[ωB97M-V//ωB97X-D3(BJ)] reactant complex of the gas-phase oxidative addition Ir(acac)(cod) + N2H4 → Ir(acac)(NH2)2(cod), singlet; acac: acetylacetonate, cod: 1,5-cyclooctadiene (remark: not checked against measurements): relative enthalpy at 298 K (vs. separated reactants) = -20.8 kJ mol⁻¹
[PW6B95-D3(BJ)//ωB97X-D3(BJ)] reaction intermediate for the protolytic cleavage Ta(OH)2Br3 + H2O → Ta(OH)3Br2 + HBr (gas phase), singlet, whose only reacting bonds are the old H-O and the new Ta-O (remark: not checked against measurements): relative enthalpy at 298 K (vs. separated reactants) = -1.5 kJ mol⁻¹
[r2SCAN-D4//ωB97X-D3(BJ)] intermediate of the gas-phase ligand exchange Ni(acac)2 + Al(CH3)3 → Ni(acac)(CH3) + Al(acac)(CH3)2, triplet, with both the old and the new bonds; acac: acetylacetonate (remark: not checked against measurements; a ground state's spin is unsure): relative enthalpy at 298 K (vs. separated reactants) = -121.0 kJ mol⁻¹
[r2SCAN-D4//ωB97X-D3(BJ)] the reactant complex of the gas-phase protolysis Co(acac)2 + HN(CH3)2 → Co(N(CH3)2)(acac) + Hacac, quartet; Hacac: acetylacetone (enol), acac: acetylacetonate (remark: not checked against measurements): relative enthalpy at 298 K (vs. separated reactants) = -52.4 kJ mol⁻¹
[PBE0-D3(BJ)//ωB97X-D3(BJ)] an intermediate of the gas-phase ligand exchange WH2(O)Cl2 + BH3 → WH3(O)Cl + BH2Cl, singlet, with both the old and the new bonds (remark: not checked against measurements): relative enthalpy at 298 K (vs. separated reactants) = -101.6 kJ mol⁻¹
[PW6B95-D3(BJ)//ωB97X-D3(BJ)] reactant complex of the gas-phase abstraction Rh(EtCp)(CO)2 + H → Rh(cyclo[C(CHCH3)CHCHCHCH])(CO)2 + H2, doublet (remark: not checked against measurements): relative enthalpy at 298 K (vs. separated reactants) = -104.2 kJ mol⁻¹
[PW6B95-D3(BJ)//ωB97X-D3(BJ)] gas-phase TaH2Cl3···BH3 adduct formed prior to ligand exchange to TaH3Cl2 and BH2Cl, singlet (remark: not checked against measurements): relative enthalpy at 298 K (vs. separated reactants) = -185.6 kJ mol⁻¹
[PW6B95-D3(BJ)//ωB97X-D3(BJ)] reactant complex of the gas-phase ligand exchange Al(CH3)2Cl + Al(N(CH3)2)3 → Al(N(CH3)2)(CH3)Cl + Al(N(CH3)2)2(CH3), singlet (remark: not checked against measurements): relative enthalpy at 298 K (vs. separated reactants) = -179.0 kJ mol⁻¹
[ωB97M-V//ωB97X-D3(BJ)] post-reactive complex in the gas-phase reaction of Al(CH3)2Cl with H2O2 to give Al(CH3)(OOH)Cl and CH4, singlet (remark: not checked against measurements): relative enthalpy at 298 K (vs. separated reactants) = -155.9 kJ mol⁻¹
[PW6B95-D3(BJ)//ωB97X-D3(BJ)] pre-reaction complex for the gas-phase abstraction reaction Al(CH3)3 + NH2 → Al(CH2)(CH3)2 + NH3, doublet (remark: not checked against measurements): relative enthalpy at 298 K (vs. separated reactants) = -132.8 kJ mol⁻¹
[PW6B95-D3(BJ)//ωB97X-D3(BJ)] the reactant complex of the gas-phase protolysis W(NH2)F5 + NH3 → W(NH2)2F4 + HF, singlet (remark: not checked against measurements): relative enthalpy at 298 K (vs. separated reactants) = -62.6 kJ mol⁻¹
[PBE0-D3(BJ)//ωB97X-D3(BJ)] the product complex of the gas-phase abstraction SiH(N(CH3)2)3 + O → Si(N(CH3)2)3 + OH, triplet (remark: not checked against measurements): relative enthalpy at 298 K (vs. separated reactants) = -70.9 kJ mol⁻¹
[PBE0-D3(BJ)//ωB97X-D3(BJ)] reactant complex of the gas-phase abstraction Sc(acac)3 + OH → Sc(CH3C(O)CHC(CH2)O)(acac)2 + H2O, doublet; acac: acetylacetonate (remark: not checked against measurements): relative enthalpy at 298 K (vs. separated reactants) = -43.4 kJ mol⁻¹
[ωB97M-V//ωB97X-D3(BJ)] encounter complex in the gas-phase protolytic reaction of Ta(CH3)3Cl2 with HI yielding Ta(CH3)2Cl2I and CH4, singlet (remark: not checked against measurements): relative enthalpy at 298 K (vs. separated reactants) = -8.9 kJ mol⁻¹
[PW6B95-D3(BJ)//ωB97X-D3(BJ)] the reactant complex of the gas-phase abstraction Rh(acac)(cod) + CH3 → Rh(cyclo[CH2CH2CHCHCH2CHCHCH])(acac) + CH4, doublet; acac: acetylacetonate, cod: 1,5-cyclooctadiene (remark: not checked against measurements): relative enthalpy at 298 K (vs. separated reactants) = -37.7 kJ mol⁻¹
[PBE0-D3(BJ)//ωB97X-D3(BJ)] post-reactive complex in the gas-phase reaction of HfH3(CH3O) with H2 to give HfH4 and CH3OH, singlet (remark: not checked against measurements): relative enthalpy at 298 K (vs. separated reactants) = 134.8 kJ mol⁻¹
[r2SCAN-D4//ωB97X-D3(BJ)] the product complex of the gas-phase ligand exchange SiCl3CH3 + Al(CH3)3 → SiCl2(CH3)2 + Al(CH3)2Cl, singlet (remark: not checked against measurements): relative enthalpy at 298 K (vs. separated reactants) = -130.3 kJ mol⁻¹
[PBE0-D3(BJ)//ωB97X-D3(BJ)] the reactant complex of the gas-phase ligand exchange MoBr4 + SiH(CH3)3 → MoHBr3 + SiBr(CH3)3, triplet (remark: not checked against measurements): relative enthalpy at 298 K (vs. separated reactants) = -45.7 kJ mol⁻¹
[PBE0-D3(BJ)//ωB97X-D3(BJ)] gas-phase WOF4···SiH2Cl2 adduct formed prior to ligand exchange to WH(O)F3 and SiHCl2F, singlet (remark: not checked against measurements): relative enthalpy at 298 K (vs. separated reactants) = -24.5 kJ mol⁻¹
[PW6B95-D3(BJ)//ωB97X-D3(BJ)] the reactant complex of the gas-phase ligand exchange Cu(hfac)(cod) + AlH3 → CuH(cod) + AlH2(hfac), singlet; cod: 1,5-cyclooctadiene, hfac: hexafluoroacetylacetonate (remark: not checked against measurements): relative enthalpy at 298 K (vs. separated reactants) = -68.3 kJ mol⁻¹
[PBE0-D3(BJ)//ωB97X-D3(BJ)] intermediate of the gas-phase reaction Ru(C2H5)Cp(CO)2 + HOSiH2OSiH2OH → Ru(OSiH2OSiH2OH)Cp(CO)2 + C2H6, singlet, whose only reacting bonds are the old Ru-C and the old H-O and the new H-C; path: proton relay through the neighboring OH; second reactant: a molecular model of a pair of neighbouring silanols; surface modeled: silica (remark: not checked against measurements): relative enthalpy at 298 K (vs. separated reactants) = 119.9 kJ mol⁻¹
[PBE0-D3(BJ)//ωB97X-D3(BJ)] product-side complex on the gas-phase ligand-exchange pathway from TiI4 + Ga(CH3)3 to Ti(CH3)I3 + Ga(CH3)2I, singlet (remark: not checked against measurements): relative enthalpy at 298 K (vs. separated reactants) = -48.0 kJ mol⁻¹
[r2SCAN-D4//ωB97X-D3(BJ)] the reactant complex of the gas-phase insertion BCl3 + GeH2 → BCl2GeH2Cl, singlet (remark: not checked against measurements): relative enthalpy at 298 K (vs. separated reactants) = -84.5 kJ mol⁻¹
[r2SCAN-D4//ωB97X-D3(BJ)] gas-phase Pt(acac)2···(CH3)3CNH2 reactant complex for protolysis to Pt((CH3)3CNH)(acac) + acetylacetone, singlet; Hacac: acetylacetone (enol), acac: acetylacetonate (remark: not checked against measurements): relative enthalpy at 298 K (vs. separated reactants) = -23.5 kJ mol⁻¹